1. cubic boron arsenide (F-43m, no. 216), sheared along [11-2] on the (111) plane with hydrostatic pressure held at 8 GPa, remaining stresses relaxed, stress and strain referenced to the hydrostatically compressed crystal: r2SCAN interatomic distance of the most elongated B-As neighbor pair at 38.5% applied shear strain 2.142 Å, interatomic distance of the most elongated B-As neighbor pair at 42% applied shear strain 2.156 Å, interatomic distance of the most elongated B-As neighbor pair at 45.5% applied shear strain 2.174 Å, interatomic distance of the most elongated B-As neighbor pair at 49% applied shear strain 2.195 Å, interatomic distance of the most elongated B-As neighbor pair at 52.5% applied shear strain 2.218 Å, interatomic distance of the most elongated B-As neighbor pair at 56% applied shear strain 2.239 Å